First-principles data

At the DFT-PBEsol level, 6H-Ba₃Fe₂TeO₉ shows a bulk modulus B of 126 GPa.

At the hybrid DFT (HSE06) level, the magnesium ruthenium sulfide Mg₁₅RuS₁₆ (space group Im3̄m) shows a computed band gap E_g of 2.93 eV.

At the DFT (r2SCAN) level, helium in an interstitial position in niobium gallium carbide Nb₆GaC₄ (space group Cmcm) shows a binding energy E_b of one inserted He atom of -3.87 eV, a ΔV on adding one He atom of 5.8 Å³ and a net cell magnetic moment change ΔM for one added He atom of 0.00 μB.

At the DFT (r2SCAN) level, the nickel titanium oxide NiTi₁₁O₂₄ (space group Pmmm) shows a volumetric mass density of 4.36 g cm⁻³, an energy relative to competing phases of 34 meV atom⁻¹ and a cohesive energy E_c of 6.54 eV/atom.

At the DFT (r2SCAN) level, the (112) surface of Ca-Al compound Ca₅Al₂ (space group Ibam) shows a surface energy of 0.66 J m⁻².

At the hybrid DFT (HSE06) level, germanium disulphide (space group P3̄) shows a computed band gap E_g of 1.49 eV. Experiment gives GeS2 (phase not stated) a band gap of 3.4 eV.

According to r2SCAN+rVV10, Ca2YO3 (space group I4/mmm) has a volume of 13.6 Å³/atom.

According to r2SCAN+rVV10, with faces that a learned potential relaxed and DFT didn't, the hafnium indium nitride Hf₂In₂N (space group P3̄m1) has an E_f (5 nm NP, from slabs relaxed by MLIP, not DFT) of -0.678 eV/atom.

At the DFT (r2SCAN) level, Ba₇GdAlZrTi₆O₂₄ (space group R3m) shows a bulk modulus B of 137 GPa.

According to hybrid DFT (HSE06), the titanium tin oxide TiSn₄O₁₀ (space group P1̄) has a magnetic moment of 0.00 μ_B/atom.

According to DFT (r2SCAN), Sc₅Sb₃O₁₂ (space group I4̄3m) has a volume of 13.3 Å³/atom.

According to r2SCAN+rVV10, the (101̄4) surface of potassium bismuth telluride KBiTe₂ (space group R3̄m) has an ionisation energy of 4.85 eV.

According to r2SCAN+U, Sr₂CoGeO₆ (space group I4/mmm) has a volume of 11.4 Å³/atom.

According to r2SCANh, In16Mo8O47Se (space group Pm) has a computed E_gap with SO coupling of 1.07 eV, a volumetric mass density of 6.36 g cm⁻³ and an energy relative to competing phases of 91 meV atom⁻¹.

According to DFT (r2SCAN), the rubidium titanium oxide RbTiO₂ (space group R3̄m) (remark: the magnetic order is undecided) has a magnetic moment of 0.00 μ_B/atom.

According to r2SCAN+rVV10, the (011̄3) surface of potassium silver scandium oxide KAgSc₂O₄ (space group P3̄m1) has a surface energy of 0.98 J m⁻².

According to hybrid DFT (HSE06), the strontium indium nitride Sr₃InN₃ (space group P6₃/m) has a computed lowest direct bandgap of 1.31 eV.

At the DFT (r2SCAN) level, the lutetium scandium nitride LuScN₂ (space group R3̄m) shows a bulk modulus B of 198 GPa.

According to r2SCAN+rVV10, SiAsSe (space group P21/c) has a volumetric mass density of 4.05 g cm⁻³, an energy relative to competing phases of -4 meV atom⁻¹ and a cohesive energy E_c of 3.83 eV/atom.

At the r2SCAN+rVV10 level, Ba₇Hf₄O₁₃(O₂)₂ (space group P2₁/c) shows a heat of formation of -3.30 eV/atom.

According to DFT (r2SCAN), NaSrCaInO₄ (space group P2/m) has a computed lowest direct bandgap of 3.10 eV.

At the the study of doping limits (r2SCAN+rVV10, against HSE06's band edges) level, In7AlAs8 (space group C2) shows a lowest Fermi level attainable by p-type doping, referenced to the VBM of -0.43 eV and an n-type Fermi-level limit below E_C of -0.99 eV.

At the DFT-PBEsol level, Ti2SnO6 (space group P-31m) shows a shear modulus μ of 111 GPa and a Young's modulus E of 284 GPa.

At the hybrid DFT (HSE06) level, Be3In2Si6O18 (space group P6/mcc) shows a computed band gap E_g of 5.90 eV.

At the r2SCAN+rVV10 level, Sc₅Sb₂Te₂ (space group Cmce) shows a volume of 23.4 Å³/atom.

According to DFT (r2SCAN), MgPd2As (space group Pnma) has a shear modulus μ of 36 GPa and a Young's modulus E of 98 GPa.

At the DFT (r2SCAN) level, the barium iridium oxide Ba₄Ir₆O₁₉ (space group I23) shows a max. atomic moment of 0.43 μB, a magnetisation μ_0M of 0.00 T and an energy change from FM to the most stable non-FM ordering of -8 meV per magnetic atom.

At the DFT (r2SCAN) level, the strontium iridium phosphide SrIr₂P₂ (space group P3₂21) shows a volume of 18.6 Å³/atom.

At the DFT (r2SCAN) level, the vanadium nitride V₇N₉ (space group P3̄1m) shows a magnetic moment of 0.00 μ_B/atom.

At the HSEsol level, CuCd₁₅Ge₁₅BiAs₃₂ (space group P4̄) shows a heat of formation of -0.11 eV/atom.

At the DFT (r2SCAN) level, yttrium scandium gallium garnet (space group P31m) shows a computed band gap E_g of 3.57 eV.

At the DFT (r2SCAN) level, the Zr-Ga compound Zr₃Ga₂ (space group P4/mbm) shows a shear modulus μ of 72 GPa and a Young's modulus E of 179 GPa.